Within r²SCAN, CaGe(PO4)2 [C2/c] is found to have an effective electron mass in the b direction of 0.51 m0, a me* (31° from a*) of 0.88 m0 and an electron effective mass me* at 31° from c of 0.96 m0.
LiMnO(PO4) [P-1] was studied in r2SCAN+U, where its electron DOS mass mde equals 4.0 m0, its effective density of states in the conduction band at 300 K equals 2e+20 cm^-3, its E(next same-spin CB) − E(lowest CB) equals 0.15 eV, its hole eff. mass equals 3.8 m0, its valence band DOS mass equals 11 m0 and its Nv at 300 K equals 8.9e+20 cm^-3.
Within r²SCAN, La8CuAu2 [C2/m] is found to have a N(EF) of 0.90 per eV per atom.
K2TcBr2F4 [C2/m] was studied in HSE, where its calculated smallest direct band-gap energy Eg,dir equals 3.79 eV.
HgBeS2 [Cm] was studied in r²SCAN, where its G equals 33.2 GPa, its modulus of elasticity equals 86.6 GPa, its Poisson's ratio ν equals 0.31, its ρ_calc equals 5.88 g/cm³, its bulk modulus (K) equals 73.3 GPa and its AU equals 0.63.
La2RhAgAu [P21/m] was studied in r²SCAN, where its ε′(633 nm) equals -0.35 and its imaginary dielectric function ε2(633 nm) equals 16.
Sr2CuPdO5 [Cmc21] was studied in r2SCAN+U, where its volume per atom equals 13 Å^3/atom.
Sc3VFe8 [R3m] was studied in r²SCAN, where its local magnetic moment on V equals -2.51 Bohr magnetons.
Within r²SCAN, InNb3(PO4)6 [R3] is found to have an In 5s orbital occupancy per atom of 0.5, a band center ε_5s − E_VBM of occupied In states of -6.49 eV, an In 5p orbital occupancy per atom of 0.7, a band center ε_5p − E_VBM of occupied In states of -4.52 eV, a Nb 4d orbital occupancy per atom of 2.5 and a band center ε_4d − E_VBM of occupied Nb states of -4.53 eV.
K2ScUTe4 [P2/m] was studied in HSE, where its valence band DOS mass equals 4.5 m0 and its Nv at 300 K equals 2.4e+20 cm^-3.
Hf2Zr2C3 [C2/m] was studied in r²SCAN, where its Hf 5d orbital occupancy per atom equals 2.8, its Zr 4d orbital occupancy per atom equals 2.8, its C 2p orbital occupancy per atom equals 3.3 and its carbon 2p band centre (filled states only, Fermi level at zero) equals -3.10 eV.
Within r2SCAN+rVV10 shifted to the HSE06 gap, SiAs [Cmc21] is found to have a na(589 nm) of 3.62, a refractive index for 589 nm light polarised parallel to the b-axis of 3.55 and an index of refraction for c-polarized light (589 nm) of 3.41.
Within r²SCAN, FrReF6 [R-3m] is found to have a local magnetic moment on Re of 0.91 Bohr magnetons and a local magnetic moment on F of 0.06 Bohr magnetons.
WNCl3 [P-1] was studied in r2SCAN+rVV10, where its hole effective mass at 5° from the c axis equals 1.1 m0, its effective mass of holes at 7° to the b-axis equals 4.4 m0 and its hole effective mass at 6° from the a* axis equals 32 m0.
Within HSE, V2Cr4Ga3N3 [C2/c] is found to have a calculated electronic band gap of 0.0 eV.
Ag2In3Ga9 [Immm] was studied in r²SCAN, where its Ag 4d orbital occupancy per atom equals 9.7, its silver 4d band centre (filled states only, Fermi level at zero) equals -5.49 eV, its In 5s orbital occupancy per atom equals 1.3, its indium 5s band centre (filled states only, Fermi level at zero) equals -4.13 eV, its In 5p orbital occupancy per atom equals 1.5 and its indium 5p band centre (filled states only, Fermi level at zero) equals -4.23 eV.